r²SCAN predicts that Pd7MgSb2As2 (C2/m) has a lattice constant a of 5.510 Å, a lattice constant b of 5.510 Å and a lattice constant c of 15.30 Å.
MS1 predicts that a neutral Zr vacancy in Zr2AuAg (P4/mmm) (32-atom cell, from the pure elements) (remark: doubtful: it includes the strain energy of another functional's geometry) has a formation energy of 1.98 eV.
HISS gives AlGa6TiAs8 (P1) (near configuration) a computed widest gap near the Fermi level of 1.075 eV, a computed gap between filled and empty levels of 1.075 eV, a net spin moment of the cell of 2 μB and a largest spin moment on one atom of 0.928 μB.
PBEsol predicts that Pt3Pd2Co4Fe (Pmm2) has a density of 14.00 g/cm³, a mean distance to the nearest neighbour of 2.616 Å, a lattice constant a of 2.650 Å, a lattice constant b of 3.676 Å, a lattice constant c of 13.27 Å and a mean distance from Pt to its 12 nearest neighbours of 2.631 Å.
BEEF-vdW gives a (100)-oriented surface of Cu4Pt3 (I4/mmm) (6.8 Å thick film) (remark: doubtful: it includes the strain energy of another functional's geometry) a surface energy of 1.59 J/m2.
r²SCAN predicts that a neutral Pt-on-Sn antisite in MgPtSn (F-43m) (24-atom cell, from the pure elements) (remark: doubtful) has a formation energy of 1.23 eV.
rVV10 predicts that Hf3Zr2S8Te2 (Cm) has a formation energy of -1.50 eV/atom.
PBEsol gives SnV8 (I4/mmm) an elastic constant C33 of 299.4 GPa, an elastic constant C44 of 70.80 GPa, a Poisson's ratio (Hill average) of 0.335, a longitudinal speed of sound in a polycrystal of 6.197 km/s, a transverse speed of sound in a polycrystal of 3.086 km/s and an elastic Debye temperature of 429.0 K.